Compound	Symmetry	Method	Reflectance (450 nm) [%]	Reflectance (550 nm) [%]	Reflectance (633 nm) [%]	Reflectance (650 nm) [%]
Ca₂Mg₃Cu₂Ga	Cm	r²SCAN	64	67	70	70
La₂AgAu₂	P4/mbm	r²SCAN	38	50	61	62
CaCuIn₃	I4mm	r²SCAN	68	59	62	63
Sn5SbTe4	I4/mmm	r2SCAN+rVV10	74	72	78	78
Ba₂Pt₂Ga	C2/c	r²SCAN	42	53	55	55
MgAg₇Ga₂Sn₂	Cmmm	r²SCAN	72	72	73	74
Mg₂AgGe	P4/mmm	r²SCAN	74	82	86	86
ScPdAuGa	F4̄3m	r²SCAN	32	49	67	68
TiS	Pnma	r²SCAN	47	49	49	49
ScNi2P2	I4/mmm	r²SCAN	47	48	49	50
V2Rh3Ir3	Pm	r²SCAN	72	70	68	68
Sc₂Rh₂O₇	Fd3̄m	r²SCAN	25	21	18	18
BaRhPtGe₂	I4̄m2	r²SCAN	36	48	52	53
VFeRuGa	F4̄3m	r²SCAN	67	64	65	65
La8RuPd2C	P2/m	r²SCAN	51	50	49	49
SrCu₂Zn₂	I4/mmm	r²SCAN	65	79	80	79
YPd₂In₂	P4/nmm	r²SCAN	41	47	61	64
NbV₂Mo	Pmma	r²SCAN	56	59	62	63
LaRh6GeSi3	P-6m2	r²SCAN	49	52	56	57
Ba2Rh5Sb4	Fmmm	r²SCAN	43	46	48	48
Ti₅NbC₆	C2/m	r²SCAN	47	45	46	46
Pd5Cu6Au	Immm	r²SCAN	55	61	64	65
Y₄AuSe₃	Cmmm	r²SCAN	31	38	36	37
Mg₃NiCu₂	Cmmm	r²SCAN	75	70	66	65